DFT results

Crystal; Symmetry; System; Method; Remark; Result
H4SnNCl3; R3, rhombohedral; at 4.5 GPa; rVV10; -; volume per atom 16.8 Å^3/atom
Hf3SSe4Te; P3m1; -1% uniaxial strain along [11-20]; r2SCAN+D3(BJ); -; mean lateral strain ε_lat 0.189 %
ZnGaPO; Pca2_1, orthorhombic; -; r2SCAN0; -; calculated energy gap 2.95 eV
CdCo3Ge2; P6/mmm; -; HSE06; -; "DOS within ~0.2 eV of EF 0.258 states/eV per atom; maximum local spin moment 1.702 μB"
La3YSc4S12; Pm, monoclinic; -; MACE-MPA-0 (machine-learned potential); -; lowest zone-center optical phonon frequency (negative if imaginary) 40.42 cm⁻¹
Ca3TaO4; P2/c, monoclinic; -; TM; -; DOS within ~0.4 eV of EF 0.155 states/eV per atom
Cd4Hg4S7Se; P3m1; -; Stillinger-Weber (force field); -; lowest zone-center optical phonon frequency (negative if imaginary) 24.67 cm⁻¹
SrZrSO6; P312, trigonal; +1.2% shear strain between [11-20] and [0001]; PET-OMat-S (machine-learned potential); -; "strain energy per atom 0.203 meV/atom; shearing stress 0.431 GPa"
ZrNb2ReS8; P3m1, trigonal; -1.6% biaxial strain in the (0001) plane; v2-sregTM; doubtful; net magnetic moment μ 0.05 μB/atom
CsTiO6I; P312; -; MACE-MPA-0+D3(BJ) (machine-learned potential); without LO-TO splitting; highest Γ-point phonon frequency 666 cm⁻¹
ZrTe2; R-3m, rhombohedral; at 1.5 GPa; HSE06+D3(BJ); -; "DOS within ~0.2 eV of EF 0.223 states/eV per atom; mean Fermi speed 6.586 10⁵ m/s"
ScPt2Ga; P6_3/mmc, hexagonal; -; PET-MAD-S 1.6 (machine-learned potential); -; volume per atom 17.0 Å^3/atom